compound & system & functional & remark & shift of the vacuum level from the unmodified surface, relative to the potential deep in the slab [eV] \\
\hline
reconstructed fluorinated monoclinic HfO$_{2}$($\bar{1}$11) surface bearing F, after replacement of 4.6 O atoms per nm² with 2 F each & 1.31 nm² cell & rev-vdW-DF2//r²SCAN+rVV10 & a rebuilt layer, which a real surface needn't reach & -0.30 \\
OH-passivated 4H-SiC(0001) (one ligand per surface Si) with 3.1 Si–OH sites per nm² converted to Si–Cl & 0.98 nm² cell & r²SCAN+rVV10 & on the hexagonally stacked one of this polytype's two terraces; the starting surface has a lower form; this method missed its lab check on level shifts & 0.40 \\
initially clean AlN(10$\bar{1}$0) with 6.5 adsorbed HBr molecules per nm² & 0.93 nm² cell & HSE06//r²SCAN+rVV10 & - & 2.23 \\
a rearranged form of bare β-Ga2O3(010), after adsorbing 7.3 HBr per nm² & 1.37 nm² cell & RPBE//r²SCAN+rVV10 & a rebuilt layer, which a real surface needn't reach & 0.41 \\
initially bare amorphous InGaZnO4, after replacing 12.0 O per nm² by S & 1.16 nm² cell & RPBE//r²SCAN+rVV10 & a rebuilt layer, which a real surface needn't reach; one patch of a glass that a learned potential made; the slab may be too thin & 0.37 \\
hydroxylated rutile SnO2(110), with 4.7 terminal OH and 4.7 bridging OH per nm², after replacing 9.3 OH per nm² by Cl & 1.29 nm² cell & rev-vdW-DF2//r²SCAN+rVV10 & sensitive to the slab's thickness & 0.94 \\
Si(110) with top-site H termination (one H per top Si atom) and 7.2 Cl per nm² substituted for H & 1.25 nm² cell & r²SCAN+rVV10 & this method missed its lab check on level shifts & 1.07 \\
Cl-substituted, OH-terminated amorphous SiO$_{2}$ (rearranged, 4.1 OH nm⁻² replaced) & 1.45 nm² cell & HSE06//r²SCAN+rVV10 & a rebuilt layer, which a real surface needn't reach; one patch of a glass that a learned potential made & 0.64 \\
initially bare anatase TiO2(101), after adsorbing 5.2 HF per nm² & 1.16 nm² cell & rev-vdW-DF2//r²SCAN+rVV10 & - & 0.13 \\
a rearranged form of hydroxylated hexagonal La2O3(0001), with OH, after adsorbing 0.8 HCl per nm² & 1.20 nm² cell & RPBE//r²SCAN+rVV10 & - & 0.96 \\
monolayer MoS2, after adsorbing 11.5 F per nm² & 1.40 nm² cell & RPBE//r²SCAN+rVV10 & a rebuilt layer, which a real surface needn't reach; its electronic state is in doubt & 0.47 \\
hydroxylated wurtzite ZnO(0001), with 5.6 bridging OH per nm², after adsorbing 5.5 HF per nm² & 1.08 nm² cell & RPBE//r²SCAN+rVV10 & a rebuilt layer, which a real surface needn't reach; the polar slab has an unscreened field & 2.98 \\
initially bare Si0.5Ge0.5(100), with buckled dimers (p(2×2)), after adsorbing 6.5 F per nm² & 1.23 nm² cell & RPBE//r²SCAN+rVV10 & a rebuilt layer, which a real surface needn't reach; one random arrangement of the alloy; r2SCAN+rVV10 missed its lab check on level shifts & 0.84 \\
initially clean Ge(100)-p(2×2) with buckled dimers after adsorption of 4.7 HCl molecules per nm² & 1.28 nm² cell & RPBE//r²SCAN+rVV10 & a rebuilt layer, which a real surface needn't reach; r2SCAN+rVV10 missed its lab check on level shifts & 1.06 \\
β-phase Si$_{3}$N$_{4}$(0001) with 6.0 nm⁻² NH$_{2}$ and 6.0 nm⁻² NH, with 0.7 nm⁻² NH$_{2}$ exchanged for F & 1.50 nm² cell & rev-vdW-DF2//r²SCAN+rVV10 & - & 0.17 \\
fluorine-terminated MgO(111) slab with 13.1 bridging F per nm², modified by substituting 2 F for each of 3.3 O atoms per nm² & 0.92 nm² cell & RPBE//r²SCAN+rVV10 & a rebuilt layer, which a real surface needn't reach & -0.15 \\
bixbyite-type Y$_{2}$O$_{3}$(111) with 6.2 HF per nm² adsorbed on the clean surface & 1.94 nm² cell & r²SCAN+rVV10 & a rebuilt layer, which a real surface needn't reach & -1.18 \\
(0001) surface of GaN, three quarters of its topmost gallium atoms capped by OH and the remainder by H$_{2}$O, following adsorption of 1.0 HF per square nanometer & 1.05 nm² cell & rev-vdW-DF2//r²SCAN+rVV10 & the polar slab has an unscreened field; the starting surface has a lower form & 0.11 \\
initially bare ($\bar{1}$11)-oriented monoclinic ZrO$_{2}$ with 1.5 × 10¹⁴ S atoms/cm² incorporated in place of O & 1.33 nm² cell & rev-vdW-DF2//r²SCAN+rVV10 & - & 0.46 \\
(111) surface of cubic bixbyite In$_{2}$O$_{3}$, initially clean, after substitution of 2 Cl for each of 1.7 O atoms per nm² & 1.78 nm² cell & HSE06//r²SCAN+rVV10 & - & 0.68 \\
initially clean a-Al$_{2}$O$_{3}$ after O → 2 F exchange at 0.9 O sites per nm² & 1.11 nm² cell & HSE06//r²SCAN+rVV10 & a rebuilt layer, which a real surface needn't reach; one patch of a glass that a learned potential made; the slab may be too thin & -0.07 \\
initially bare InP(110), after adsorbing 4.1 HBr per nm² & 1.47 nm² cell & RPBE//r²SCAN+rVV10 & r2SCAN+rVV10 missed its lab check on level shifts & 1.09 \\